The recoil ejection of Si from the surface of bare C54-TiSi2(001) (kick 25° from the outward normal at a random open azimuth to the Si atom, which has 4 Si-Ti and 3 Si-Si bonds to the surface and is outermost, 1.57 nm² cell at 0 K, one trajectory after a recoil of 8.072 eV) was studied in r2SCAN molecular dynamics, where its magnetization integrated over the atomic spheres of the Si at 8.53 fs equals 0.00 μB, its magnetization integrated over the atomic spheres of the Si at 16.09 fs equals 0.00 μB, its magnetization integrated over the atomic spheres of the Si at 23.94 fs equals 0.00 μB, its magnetization integrated over the atomic spheres of the Si at 32.19 fs equals 0.00 μB, its magnetization integrated over the atomic spheres of the Si at 42.73 fs equals 0.37 μB and its magnetization integrated over the atomic spheres of the Si at 54.36 fs equals 0.48 μB.